Computed values

Formula, Space group, System, Theory, Remark, Result
tetragonal LaZrPt, P4/nmm, (001) surface, r2SCAN, -, adsorption energy of whole H2S in r2SCAN -0.60 eV
monoclinic Be8SnSi8Sb15, C2, -, PBEsol, -, bulk modulus 61 GPa
tetragonal TaRh4Zn3, P4/mmm, Be interstitial (Be_i), r2SCAN, -, binding energy of one added Be atom -1.79 eV; volume that one added Be atom takes up 11.1 Å³; change of the cell's net moment with one Be atom added 0.00 μB
hexagonal Ce2CuGe3, P-6m2, -, r2SCAN+rVV10, -, largest atomic moment 0.91 μB; magnetisation 0.00 T; size of the spin polarisation at Fermi level 0.00 %; lead of parallel spins over the best other order -6 meV per magnetic atom
Sc6SbS4, Cmcm, -, r2SCAN+rVV10, -, formation energy -1.80 eV per atom
orthorhombic Mn5Fe, Cmmm, (011) surface, r2SCAN, -, surface energy 2.10 J/m²
orthorhombic Hf2TiN2, Immm, "neutral vacant N site (Va_N), N-rich", r2SCAN, -, formation energy 3.95 eV
rhombohedral LiPt2Sn4, R-3m, no spin, r2SCAN+rVV10, -, formation energy -0.40 eV per atom
1T-titanium disulphide, -, Ag interstitial (Ag_i), "the study of a defect (r2SCAN+rVV10, against HSE06's band edges)", -, "defect's formation energy in mid-gap, under the growth that favours it 0.04 eV; interstitial's formation energy in mid-gap, from its element 0.04 eV"
cubic sodium tetraselenoantimonate, I-43m, -, r2SCAN+rVV10, -, formation energy -0.88 eV per atom
Cu16Zn8Sn7NbS32, Cm, -, r2SCANh, the magnetic order is undecided, magnetic moment 0.02 μB per atom
monoclinic Zr3SnO8, P2, -, "an optimally tuned hybrid (PBE-based, with a spin-orbit correction)", -, "calculated excess of the least direct gap over the band gap, by the optimally tuned hybrid 0.13 eV"
monoclinic Mg2NbN3, C2/c, -, HSE06, -, volume 12.2 Å³ per atom
LiH2SeI, P21, -, r2SCAN+D4, -, bulk modulus 8 GPa
tetragonal TiTaSb, I4/mmm, -, r2SCAN, -, formation energy -0.39 eV per atom
orthorhombic ZrMnNi, Amm2, -, r2SCAN, 34% if the elements aren't told apart, share of the equilibrium shape on its main form of face 21 %